Calculated properties

Ca₂YAsSe₂ (Immm) (bands: hse06, direction: fastest, kelvin: 300, field: 100, length: 50) was studied in ensemble Monte Carlo (on r2SCAN's valleys corrected by HSE06), where its drift velocity of electrons at 100 kV/cm equals 1.13 10⁷ cm/s, its mean energy of electrons at 100 kV/cm equals 0.315 eV, its mean velocity of electrons over their first 50 nm at 100 kV/cm equals 1.06 10⁷ cm/s and its electron mobility along the field by Monte Carlo equals 150 cm²/(V s).
KInP (C2/m) was studied in ensemble Monte Carlo (on r2SCAN's valleys corrected by HSE06) (remark: with couplings borrowed from higher states), where its drift velocity of electrons at 100 kV/cm equals 1.09 10⁷ cm/s.